DFT results

Compound, Space group, Case, Functional, Remark, E_vac − EF [eV]
half-Heusler MgPdSb, "F-43m, #216", "(110) surface plane, 19.9 Å film", HISS, -, 4.6
Sc2W2C3, "C2/m, #12", "(001) surface plane, 10.3 Å film", r²SCAN+SOC, -, 4.4
Sc2PdCu2, P4/mbm, "(101) surface, 12.3 Å film", BEEF-vdW, -, 3.4
NiAu2Sn4, C2/m, "(001) surface, 11.5 Å film", GAM, -, 4.3
Ga5AlN3As3, "P31m, #157", "(10-10) surface plane, 16.0 Å film", r²SCAN+SOC, -, 4.4
Zr2TaSe6, R-3, "sheet, 1 layer", LDA, -, 5.3
Hf2ZnSi, "P2_1/m, #11", "(110) surface plane, 8.9 Å film", r²SCAN+SOC, -, 4.0
HfZrMoZn, "F-43m, #216", "(110) surface plane, 9.3 Å film", optB88-vdW, -, 4.4
YbSn3, -, "(111)-oriented film, about 11 Å thick, with Ge for the outermost Sn", GGA-PBEsol, -, 3.7
InSnSb, P3m1, "(11-20) surface, 6.4 Å film", HSE, -, 4.0
Ca2ScPd3, "P4/mmm, #123", "(110) surface plane, 9.5 Å film", BEEF-vdW, -, 3.3
CoGa2, "Fddd, #70", "(010) surface plane, 4.3 Å film", GGA-PBEsol, -, 4.6
Cr4Rh4Ni5, "I4/m, #87", "(110) surface plane, 19.4 Å film", GGA-PBEsol, doubtful, 4.5
WMo2Si6, "Fmmm, #69", "(001) surface plane, 13.6 Å film", rev-vdW-DF2, -, 4.6
PdAu2Cu2Zn2, -, "(001)-oriented film, about 12 Å thick (on the ordered crystal's own axes), with In for the outermost Au", SG4, -, 4.2
V3PtN, "C2/m, #12", "(110) surface plane, 10.6 Å film", HSE, -, 3.8
Ba2P, Fd-3m, "(110) surface, 11.6 Å film", GGA-PBEsol, -, 2.2
Cu2GeTe3, -, "(010)-oriented film, about 13 Å thick", HSEsol, doubtful: this k-mesh is coarse for a metal, 4.8
B2 TiRu, -, "(110) surface plane, 8.6 Å film", BLYP, -, 4.2
V3B2, "P4/mbm, #127", "(100) surface plane, 5.7 Å film", GGA-PBEsol, -, 4.2
HfTa2MoC4, "C2/m, #12", "(010) surface plane, 6.3 Å film", rMS-RPBEl, -, 3.8
CaMg2Cu4, -, "(100)-oriented film, about 8 Å thick (on the ordered crystal's own axes), with Au for the outermost Cu", GGA-PBEsol, -, 4.2
HfTaC2, P4/nmm, "(101) surface, 9.0 Å film", r²SCAN, -, 4.3
Pd5Al2, "C2/c, #15", "(001) surface plane, 10.7 Å film", GGA-PBEsol, -, 4.7
Sc3As2S, -, "(10-10) film, about 10 Å thick ({211} on the underlying cubic axes)", LDA, -, 3.5
La2Rh2Pd, P4/mbm, "(101) surface, 3.4 Å film", HSE, -, 2.6
Mn3B2, "P4/mbm, #127", "(101) surface plane, 3.8 Å film", HSE, doubtful, 4.1
CaAgGe2, "Pnma, #62", "(110) surface plane, 9.2 Å film", HISS, -, 4.1
ZrCuGa, "Pnma, #62", "(100) surface plane, 9.7 Å film", r²SCAN, -, 4.7
Fe2Pd8Ag, -, "(100)-oriented film, about 13 Å thick (on the ordered crystal's own axes)", OFR2, -, 4.5
CaIr2Sn2, P4/nmm, "(110) surface, 6.5 Å film", SCAN+rVV10, -, 4.0
RuRhTe4, "P2_1/c, #14", "(010) surface plane, 12.8 Å film", vdW-DF3-opt1, -, 4.7